Computed values

Q: What does DD-PBE0 on HSE06 geometries give for Cl_{O}–Nb_{Zr} in monoclinic zirconium(IV) oxide [P2₁/c] (charge +1, spin 1/2, on the O site with 3 Zr at a mean 2.09 Å, about C1 symmetry, nucleus: Zr with 7 O at 2.04 to 2.26 Å, 3.35 Å from the atom with the most spin)?
A: The net spin on the atom (in its Voronoi cell) is 0.007 electrons.

Task: estimate the hybrid DFT (HSE06) result for Na on C's site in 4H-SiC [P63mc] (4H polytype, hexagonal (h) C site, charge +2, 1 unpaired electron, Na relaxed off the site, like an interstitial beside a vacancy) (remark: from a small supercell, whose images affect the defect strongly).
Answer: distance from Na to Si (the nearest Si among the neighbors of Na and of its starting site) 2.28 Å, distance from Na to C (the 2 nearest C among the neighbors of Na and of its starting site) 2.39 Å, distance from Na to Si (the 2nd to 3rd nearest Si among the neighbors of Na and of its starting site) 2.39 Å, distance from Na to C (the 3rd to 4th nearest C among the neighbors of Na and of its starting site) 2.42 Å and distance from Na to Si (the 4th nearest Si among the neighbors of Na and of its starting site) 3.01 Å

Task: estimate the RPBE//rev-vdW-DF2 result for the reaction MoOCl4* → MoOCl3* + Cl* on Mo(321) precovered with 10.8 O per nm² (1.11 nm² cell) (remark: the barrier may be too high, as the path starts above the reactants' lowest state; the layer rearranges into a higher form than its reference, and a lower one may exist; any barrier to entering the layer is left out).
Answer: energy of the transition state relative to the gas-phase reactant -0.22 eV

Q: What does HSE06 on r²SCAN geometries give for an In atom (with a share of the trapped electrons; neighbours O at 2.06, 2.13, 2.19 and 2.28 Å; nearest metal In at 2.78 Å; 1.75 Å from the defect) at an O vacancy holding one H (charge -1; as H on metal; the missing O was bonded to 3 In; nearest metals In at 1.7 Å, In at 1.9 Å, In at 2.2 Å, In at 3.3 Å and In at 3.7 Å) in amorphous In-Zn-O with In:Zn = 2:1 (remark: such values missed their lab check, which had only other elements; a learned potential made the glass; it may ionize in a larger cell; metals trap two of the electrons, and in HSE06 such forms are almost never as stable as charge +1; the sign means little, as η is near 1)?
A: The quadrupole coupling C_Q of ¹¹⁵In is -139 MHz and the field-gradient asymmetry η is 0.90.

Task: estimate the LDA + Kubo-Greenwood on PBEsol geometries result for Ni₄₅Al₃₀C₂₅ as a non-crystalline solid (melt-quenched, atoms at rest) (remark: the same calculation in r2SCAN missed its lab check on glasses; some light atoms bonded to each other; not fully relaxed; a learned potential made the glass).
Answer: residual resistivity 193 μΩ cm

Task: estimate the transition-state theory on r²SCAN+rVV10 result for the reaction Si-O + H2S → Si-SH + H-O of one molecule with one Si-O bond in amorphous SiOCN with 11% H (modelled as Si40O40N18C10H14) (at one 1.61 Å bond picked as typical, with the attacked Si bonded to 2 O, 1 N and 1 C, and the leaving O to 2 Si at an angle of 152° to the bond) (remark: not checked against measurements; the glass is a bond-switching model; the attacked bond doesn't fully break; no tunnelling or back reaction).
Answer: log10 of the prefactor in s⁻¹ (including the zero-point term, 900 °C) 12.4

Task: estimate the rev-vdW-DF2//r²SCAN+rVV10 result for the reaction Bi(CH3)3(g) → Bi(CH3)2* + CH3* (dissociative adsorption; Bi(CH3)2 goes to the Sb atom and CH3 to the Ga atom) at two bonded surface atoms (bare Ga and bare Sb) on clean GaSb(110) (1.58 nm² cell) (remark: r2SCAN+rVV10 missed its lab check on barriers; a higher saddle may lie on the way).
Answer: activation barrier (from the adsorbed state) 1.25 eV, transition-state energy (relative to the separated reactants) 0.57 eV, reverse barrier 1.86 eV and overall barrier (largest rise from any state to a later one) 1.25 eV

Task: estimate the HISS result for N_{O}–Hᵢ in low quartz (silicon(IV) oxide) (net spin 1 μB at charge -1 and 0 μB at charge -2, in a metastable form at charge -2) (remark: one charge is never the lowest (negative U); the pair isn't bound at some charges; this method missed its lab check).
Answer: transition level above valence band (-1/-2) 7.00 eV and transition level below conduction band (-1/-2) 1.97 eV

Q: What does DFT (r2SCAN) give for an O atom (bonded to 2 Ga and 1 Zn; 3.15 Å from the defect) at an O vacancy (charge 0; the missing O was bonded to 1 In and 2 Zn; nearest metals Zn at 1.9 Å, Zn at 2.0 Å, Ga at 2.7 Å, In at 2.7 Å and Zn at 3.5 Å) in amorphous mixed oxide of indium, gallium and zinc in the atomic proportions 1:1:2 (remark: such values missed their lab check; a learned potential made the glass)?
A: The quadrupole coupling C_Q of ¹⁷O is 5.15 MHz and the field-gradient asymmetry η is 0.09.

Q: What does ωB97X-D3(BJ) give for the gas-phase abstraction reaction of O atoms with Nb(CH₃)₃Cl₂ to give Nb(CH₂)(CH₃)₂Cl₂ and OH?
A: The O-H distance (new bond in the second product) is 0.98 Å, the O-H Mayer bond order (new bond in the second product) is 0.99 and the Hirshfeld charge on the O in the second product is -0.17 e.

Task: estimate the hybrid DFT (HSE06) result for C on Ga's site with added H near the interface of SiO2 on the polar faces of GaN (3.7 Å into the GaN from interface 1, the Ga face, (0001), of GaN against SiO2) (remark: one site in one model; shallow levels aren't counted; the passivant doesn't stay bonded at the defect).
Answer: stable charge with the Fermi level at the VBM of GaN 2 e and stable charge with the Fermi level at the CBM of GaN 0.00 e

Task: estimate the r²SCAN+rVV10 on r²SCAN geometries result for cleavage through a sheet of La on Rh sites in the (111) plane of Rh [Fm-3m] (4.0 La per nm² or 1 per 4 primitive cells of the plane, neutral cell, cut between atomic planes 2.19 Å apart) (remark: not checked against measurements; r2SCAN probably overstates the clean faces' magnetism).
Answer: change in the rigid work of separation per La atom (from the pure crystal's) -1.69 eV, peak traction (in rigid separation, estimated at r2SCAN's peak opening) 26.6 GPa and relative change in the peak traction (from the pure crystal's, estimated at r2SCAN's peak opening) -28.3 %

Q: What does rev-vdW-DF2 give for the bond scission step Co(CH₂CHCH₂)(CO)₃* → Co(CH₂CHCH)(CO)₃* + H* on the Co/Si-terminated (100) facet of CoSi decorated with Co adatoms at 20.5 nm⁻² (1.56 nm² cell) (remark: this method missed its lab check on clean surfaces' barriers; the clean surface was searched harder than the layer; DFT didn't follow the whole path; the clean surface's value is doubtful; it binds differently on the clean surface)?
A: The energy of the transition state less that on the clean surface, both relative to the gas is -1.75 eV.

Task: estimate the DD-r²SCAN result for F on O's site next to Zn on Al's site in alpha-Al2O3 [R-3c] (in its lowest form at each charge) (remark: not checked against measurements).
Answer: relaxation volume (charge -2, Fermi level at the valence band top) 11.5 Å³, relaxation volume (charge -2, Fermi level at the conduction band bottom) -4.6 Å³, slope of the formation energy with tensile biaxial strain in the (001) plane (charge -2, Fermi level at the valence band top) -531 meV/%, slope of the formation energy with tensile strain under uniaxial stress along [100] (charge -2, Fermi level at the valence band top, minimum over orientations) -226 meV/% and slope of the formation energy with tensile strain under uniaxial stress along [100] (charge -2, Fermi level at the valence band top, maximum over orientations) -167 meV/%

Task: estimate the r²SCAN+rVV10 on rev-vdW-DF2 geometries result for an ordered monolayer of the phosphonic acid C6H2F5O3P (R-PO(OH)2 → RPO3H* + H*, R = pentafluorophenyl, H* on a surface anion) on bare m-HfO₂(1̄11) surface (2.29 molecules per nm², 1 per cell) (remark: not checked against measurements; protons moved, so the layer isn't quite the equation's product).
Answer: reaction energy per molecule (from the uncoated surface and the gas, negative if favourable) -4.40 eV

Q: What does DFT (r2SCAN) give for Cu_{Zn}–Si_{Zn} in B4 zinc monoxide (charge +1, C1 symmetry, atom: the defect's Si, with 4 O as neighbours)?
A: The single-atom (Einstein) wavenumber (stiffest axis, with all other atoms held) is 656 cm-1, the single-atom (Einstein) wavenumber (middle axis, with all other atoms held) is 607 cm-1 and the single-atom (Einstein) wavenumber (softest axis, with all other atoms held) is 596 cm-1.